Calculated properties

When tetragonal La₃O₄I (P4/mmm) is calculated with r2SCAN+D3(BJ)-ATM (remark: without LO-TO splitting), the top zone-centre optical mode is 516 cm⁻¹.

We ran GGA-PBEsol on rhombohedral Pb₂CdSn₂S₅ (R3̄m) (remark: doubtful: the gap is so narrow that the bands may be crossed or inverted) and found that its calculated energy band gap is 0.08 eV.

When orthorhombic WNbSiN (Pmm2) is calculated with optB88-vdW, the DOS near EF (about ±0.2 eV) is 0.410 states/eV per atom and the ⟨vF⟩ is 4.444 10⁵ m/s.

When Mg4Cd2TeSe5 (P1) (-1% uniaxial strain along [001]) is calculated with GGA-PBEsol, the unit-cell parameter a is 7.407 Å, the lattice constant b is 7.445 Å, the cell parameter along the c axis is 7.355 Å, the D_calc is 4.212 g/cm³, the average nearest-neighbor distance ⟨dNN⟩ is 2.592 Å and the minimum distance from Mg to its nearest neighbors is 2.554 Å.

We ran HISS on rhombohedral WAl₅ (R32) (under uniaxial strain of +3.6% in the [11̄00] direction) and found that its DOS near EF (about ±0.2 eV) is 0.207 states/eV per atom, its E_strain is 9.556 meV/atom and its axial stress under uniaxial loading (tensile positive) is 5.422 GPa.

We ran SevenNet-0 (machine-learned potential) on KAuSe2 (P4/mbm) and found that its heat of formation is -0.62 eV/atom.

We ran mBEEF on tetragonal RhPtAl₂ (I4/mmm) and found that its atomic volume is 13.5 Å³ per atom.

When rhombohedral Mg₃Zr₂ (R3̄m) (+3% (0001) biaxial strain) is calculated with EAM (force field) (remark: without LO-TO splitting), the top zone-centre optical mode is 270 cm⁻¹.